DFT results

orthorhombic Na-Au-In compound NaAuIn₂ (space group Cmcm, orthorhombic) by r2SCAN → phonon-limited resistivity at 300 K along the most conductive direction (r2SCAN) 15.01 μΩ·cm
monoclinic TiP₃O₉ (space group Cc, monoclinic) by r2SCAN → B0 51 GPa